Computed values

crystal; symmetry; system; functional; remark; result
MnFeCoGa; Pmm2; 2 + 2 superlattice; PBEsol+DMFT; -; calculated energy gap 0.00 eV
Mn4Al2InGa; P4/mmm; 2 + 2 superlattice; rVV10; -; formation energy -0.04 eV per atom
BaSrSe4Te2; P-4; 1 + 1 superlattice; MACE-MPA-0 (machine-learned potential); -; "VRH shear modulus G 12.48 GPa; Hill-averaged Young's modulus 32.69 GPa; ω_max(Γ) of the simulation cell 192.0 1/cm; Poisson's ratio νH in the Hill approximation 0.309; polycrystalline P-wave velocity 2.870 km s⁻¹; shear sound speed (polycrystalline) 1.509 km s⁻¹"
W2RhAg; P4/mmm; -; HSE06; -; density of states within about 0.4 eV of the Fermi energy 0.634 states/eV per atom
Ba8PbGeP2; P4/mmm; 2 + 2 superlattice; r2SCAN; -; formation energy -0.83 eV per atom
MgAs2; I4122; -; LDA; -; "VRH shear modulus G 16.98 GPa; Hill-averaged Young's modulus 45.08 GPa; C11 48.39 GPa; C12 40.27 GPa; C13 33.37 GPa; C33 89.91 GPa"
TaNbRu2Co2Al2; P-4m2; 1 + 1 superlattice; SOGGA; -; net spin moment 0.24 μ_B/atom
ScGaNb2O8; P2; 1 + 1 superlattice; r2SCAN; -; mean atomic volume 11.2 A^3/atom
LaYScGaC; Pmmm; 1 + 1 superlattice; PBEsol; -; density of states within about 0.4 eV of the Fermi energy 0.596 states/eV per atom
HfZrAl; Amm2; 1 + 1 superlattice; r2SCAN; -; mean Zr–neighbor distance (12 nearest neighbors) 3.074 Å
IrPtAl2; R-3m; 2 + 2 superlattice; LDA; doubtful: it includes the strain energy of another functional's geometry; formation energy -0.93 eV per atom
Fe2CoGe; F-43m; -; OFR2; -; "density of states within about 0.4 eV of the Fermi energy 0.599 states/eV per atom; spin polarization around the Fermi energy 1.49 %; maximum atom-resolved spin moment 2.677 μ_B"
Cr4AsP; P4/mmm; 1 + 1 superlattice; HSE06; not the ground state; calculated energy gap 0.00 eV
Ba2H2O2BrCl; P3m1; 1 + 1 superlattice; HSE06; -; formation energy -2.21 eV per atom
TiNi2Pt2; P2/c; 2 + 2 superlattice; PBEsol+DMFT; -; "largest long-lived d-shell local moment in the paramagnetic state 0.428 μ_B; largest equal-time local magnetic moment of any d shell 1.631 μ_B; quasiparticle mass renormalization 1.726"
BaCoRhAs2; I-4m2; -; PBEsol; -; formation energy -0.70 eV per atom
Li2MnCl4; Cmmm; -; WC; doubtful; harmonic average of the effective mass of holes over crystal directions 1.977 m_0
VPt2Ga; P63/mmc; -; RPA@r2SCAN; doubtful: it includes the strain energy of another functional's geometry; formation energy -0.47 eV per atom
SnGeSe4; I-4; 1 + 1 superlattice; evGW@r2SCAN; -; median optical excitation energy 6.144 eV
HfAuGa; F-43m; -; HLE16; -; birefringence (ne − no) 0.000
UCo2Ni2Sn; P-4m2; 2 + 2 superlattice; PBEsol; -; "theoretical density 11.99 g/cm³; mean distance to the closest neighbouring atom 2.550 Å; lattice constant a 4.873 Å; unit cell dimension c 6.906 Å; mean Co–neighbor distance (6 nearest neighbors) 2.438 Å; mean Ni–neighbor distance (6 nearest neighbors) 2.438 Å"
Sr3CaAg2Sb2; P-4m2; -; r2SCAN; -; mean atomic volume 30.2 A^3/atom
Po3Bi2; -; 2D sheet, two layers, parallel, Po over Po; HSE06+D3; -; "lattice constant a 4.443 Å; mean distance to the closest neighbouring atom 3.162 Å; geometric thickness (center to center of the outermost atoms) 19.28 Å; vertical separation of the two layer centers 11.53 Å"
Al2Ga2N2PAs; Amm2; 1 + 1 superlattice; MS1; -; mean atomic volume 15.7 A^3/atom
Au4CuIn; Cmmm; -; WC; -; calculated energy gap 0.00 eV
PdAg4; Immm; -; HSE06; -; calculated energy gap 0.00 eV
ScAg4Sn; F-43m; -; rMS-RPBEl; doubtful: it includes the strain energy of another functional's geometry; formation energy -0.15 eV per atom
KNaNbCl2Br4; Cm; 1 + 1 superlattice; r2SCAN; -; mean atomic volume 29.5 A^3/atom
NaLiSc2S4; P3m1; 3 + 3 superlattice; r2SCAN; -; formation energy -2.01 eV per atom
LaYMnRh2; Pmmm; 1 + 1 superlattice; PBEsol; -; "density of states within about 0.4 eV of the Fermi energy 0.850 states/eV per atom; spin polarization around the Fermi energy -25.67 %; maximum atom-resolved spin moment 3.430 μ_B"
Ni2N; Pnnm; -; HSE06; -; calculated energy gap 0.00 eV
Lu3PbC; Pm-3m; -; PBEsol; -; formation energy -0.60 eV per atom